{"compound": "CsCuSe2", "space_group": "Pmmm", "system": "(021) surface", "method": "r²SCAN", "work function Φ [eV]": 3.16}
{"compound": "ThRh₅P₂", "space_group": "Immm", "method": "r²SCAN", "magnetic moment [μB/atom]": 0.00}
{"compound": "Sc4AsS3", "space_group": "I4/mmm", "method": "r²SCAN", "magnetic moment [μB/atom]": 0.00}
{"compound": "(021) ThAl₄Si₂ surface", "space_group": "Cmmm", "method": "r²SCAN", "E_surf [J/m2]": 1.02}